Crystal, Symmetry, Theory, Remark, Energy relative to the fluorite structure [meV/atom]
ZrO2, P42/nmc, DFT-PBEsol, -, -20.78
monoclinic HfO2, P21/c, DFT-r2SCAN, doubtful: it includes the strain energy of another functional's geometry, -84.11